First-principles data

According to optB88-vdW//rev-vdW-DF2, splitting of chemisorbed SiHCl into adsorbed SiH and a chlorine adatom on Si-terminated TaSi2(10-12) (remark: not checked against measurements) has a ΔE_r (each adsorbed species calculated separately) of -0.40 eV.
According to RPBE//rev-vdW-DF2, IrO* on Ir(111) (remark: the same calculation in rev-vdW-DF2 missed its lab check) has a ΔE_f (vs. Ir(s), H2O(g), H2(g)) of 1.26 eV.